Simulation summary

| compound | symmetry | system | method | remark | result |
|---|---|---|---|---|---|
| δ′-NbN | P63/mmc | Se substituting for N, 1 in 18 | r2SCAN meta-GGA | - | unit-cell parameter a 3.004 Å; c-axis lattice parameter 5.663 Å; average of the 6 shortest interatomic distances from the doping site 2.411 Å; volume change per atom 3.836 % |
| Sc5GeTe4(100) | I4/m | 4.6 Å thick film | PET-OMat-S (machine-learned potential) | - | surface energy 0.7 J/m^2 |
| Co2PdNi2 | R-3m | (10-11) surface, 6.6 Å film | r2SCAN+rVV10 | - | DOS near E_F (about ±0.2 eV) 1.035 states/eV per atom; spin polarisation near the Fermi level -71.75 %; highest spin moment of any atom 2.070 Bohr magnetons |
| SnTiNb2S8 | C2 | ultrathin sheet, 2L | BEEF-vdW | - | ionization energy 5.7 eV |
| Te4O9 | R-3 | point defect Ir_Te (6-fold site), 1 of 16 replaced | HSE06 hybrid DFT | doubtful | computed largest eigenvalue gap in the neighborhood of the Fermi level 2.007 eV |
| YAuCuIn(110) | F-43m | 4.8 Å thick film | rMS-RPBEl | doubtful: it includes the strain energy of another functional's geometry | surface energy 1.0 J/m^2 |
| MnGeTe3 | R-3 | ultrathin sheet, layer count 1 | HSE06 hybrid DFT | doubtful: it includes the strain energy of another functional's geometry | formation enthalpy -0.3 eV atom⁻¹ |
| NiAuSnBi | P3m1 | (11-20) surface, 6.3 Å film | r2SCAN meta-GGA | - | work function Φ 4.5 eV |
| PNO | I212121 | point defect As_P, 1 of 12 replaced | vdW-DF-C09 | doubtful: it includes the strain energy of another functional's geometry | ΔE_sub 3.6 eV |
| BeHg4Se3S2 | Imm2 | - | r2SCAN meta-GGA | - | unit-cell parameter a 4.100 Å; lattice parameter b 4.054 Å; c-axis lattice parameter 30.53 Å; volumetric mass density 7.281 g/cc; mean distance to the closest neighbouring atom 2.513 Å; average nearest-neighbor distance around S (CN = 4) 2.487 Å |
| Hg3Zn3S4Te2 | Cm | - | PET-OMat-S (machine-learned potential) | - | Voigt–Reuss–Hill shear modulus 18.74 GPa; Young's modulus E in the Hill approximation 49.78 GPa; Γ-point frequency of the computational cell's topmost phonon branch 284.1 1/cm; Poisson's ratio (Voigt–Reuss–Hill average) 0.328; longitudinal sound speed in the polycrystalline material 3.450 km/s; transverse wave speed c_T in a polycrystalline solid 1.744 km/s |
| ordered In0.375Ga0.625Se0.5S0.5 | P1 | point defect O_i^{0}, 32-atom supercell, referenced to the pure elements | optB88-vdW | doubtful: it includes the strain energy of another functional's geometry | formation energy -1.8 eV |